amorphous InZnO_x (In/Zn = 1/2), Zn atom (bonded to 3 O; to 4 O without the defect; 1.66 Å from the defect) at an O vacancy with one H 2.6 Å away (charge -1; as H on metal; the missing O was bonded to 2 In and 1 Zn; the metals nearest to the vacant site are Zn at 1.7 Å, In at 1.7 Å, In at 1.9 Å, In at 3.2 Å and Zn at 3.7 Å) / r²SCAN (remark: not checked against measurements; a learned potential made the glass; metals trap two of the electrons, and in HSE06 such forms are almost never as stable as charge +1; without the cell's charged background, about 0.2 eV higher per unit of positive charge; with the core hole its sign may differ) / initial-state Zn 1s binding-energy shift (relative to its element's mean in the defect-free film) 0.81 eV / initial-state Zn 1s binding-energy shift (relative to the same atom without the defect) 1.25 eV
amorphous 1:3:2 indium-gallium-zinc oxide, Zn atom (bonded to 4 O; 2.63 Å from the defect) at interstitial H (charge +1; as a hydroxyl; nearest metals Zn at 2.2 Å, Zn at 2.4 Å, In at 2.6 Å, Zn at 2.6 Å and Ga at 2.9 Å) / r²SCAN (remark: not checked against measurements; a learned potential made the glass; without the cell's charged background, about 0.2 eV higher per unit of positive charge; with the core hole its sign may differ) / initial-state Zn 1s binding-energy shift (relative to its element's mean in the defect-free film) 0.46 eV / initial-state Zn 1s binding-energy shift (relative to the same atom without the defect) 0.08 eV
InGaZnO4 with an amorphous structure, Zn atom (bonded to 5 O; 2.29 Å from the defect) at an O vacancy holding one H (charge -1; as H on metal; the missing O was bonded to 1 In and 2 Ga; nearest metals Ga at 1.7 Å, Ga at 1.8 Å, In at 2.4 Å, Zn at 2.8 Å and Zn at 3.2 Å) / r²SCAN (remark: not checked against measurements; a learned potential made the glass; metals trap two of the electrons, and in HSE06 such forms are almost never as stable as charge +1; without the cell's charged background, about 0.2 eV higher per unit of positive charge; with the core hole its sign may differ) / initial-state Zn 1s binding-energy shift (relative to its element's mean in the defect-free film) -0.22 eV / initial-state Zn 1s binding-energy shift (relative to the same atom without the defect) -0.06 eV
amorphous Ga-Zn oxide (Ga:Zn = 2:1), Zn atom (bonded to 6 O; 4.00 Å from the defect) at interstitial H (charge -1; as H on metal; nearest metals Ga at 1.6 Å, Zn at 1.9 Å, Ga at 3.0 Å, Ga at 3.3 Å and Ga at 3.6 Å) / r²SCAN (remark: not checked against measurements; a learned potential made the glass; usually not the lowest form at this charge; includes a lasting rearrangement of the glass; without the cell's charged background, about 0.2 eV higher per unit of positive charge; with the core hole its sign may differ) / initial-state Zn 1s binding-energy shift (relative to its element's mean in the defect-free film) 0.17 eV / initial-state Zn 1s binding-energy shift (relative to the same atom without the defect) 0.18 eV